DFT results

NiSn2 [Fm-3m, #225], neutral tin self-interstitial (Sn_i), 24-atom supercell / HISS (remark: doubtful) / electronic density of states near the Fermi level (within about 0.4 eV) 0.382 states/eV per atom
RuIn2 [P4/mmm, #123], neutral indium-on-ruthenium antisite defect (InRu), 24-atom supercell / HISS / electronic density of states near the Fermi level (within about 0.4 eV) 0.312 states/eV per atom
BiSbSe3 [Pmn2_1, #31], neutral interstitial oxygen atom (O_i), 40-atom supercell, referenced to the pure elements / HSE06+D3(BJ) (remark: doubtful: it includes the strain energy of another functional's geometry) / ΔE_f -0.57 eV
RbMgSb [P4/nmm], (100) surface, 21.8 Å film / WC / conduction band minimum below the vacuum level 2.54 eV
Ba2AuSn3 [Fmmm] / OFR2 / electronic density of states near the Fermi level (within about 0.4 eV) 0.375 states/eV per atom
TiPdCuIn [F-43m, #216], (110)-oriented surface, slab thickness = 4.4 Å / HSE06 / computed band gap E_g 0.00 eV
Y4CSn2 [I4/mmm, #139], neutral carbon monovacancy (VC), 35-atom supercell, referenced to the pure elements / MACE-MPA-0 (machine-learned potential) / ΔE_f 1.27 eV
LaN2 [I4/mmm, #139], substitutional carbon impurity at the nitrogen site (CN), with 2.5% carbon / rMS-RPBEl (remark: doubtful: the cells may differ in a second way, such as a distortion that only some of them made, so their differences needn't come from the stated change) / electronic density of states near the Fermi level (within about 0.4 eV) 0.528 states/eV per atom
Ir6CoGa5 [Immm], (001) surface, 12.7 Å film / r2SCAN (remark: doubtful) / work function 5.09 eV
YLuO3 [R3c, #161], (11-20)-oriented surface, slab thickness = 8.5 Å / r2SCAN / conduction band minimum below the vacuum level 2.06 eV
AgAu3Sn [C2/c, #15], (001)-oriented surface, slab thickness = 9.7 Å / HSE06 (remark: doubtful: it includes the strain energy of another functional's geometry) / surface energy per unit area 0.51 J m-2
Sr6Sn2O [P2_1/c, #14], neutral strontium monovacancy (VSr) (site 3 of 3), 36-atom supercell / PBEsol / mean radial shift ⟨Δr⟩ of the defect's first neighbours (negative if inward) 0.165 Å / maximum displacement of a host atom from its unrelaxed position 0.352 Å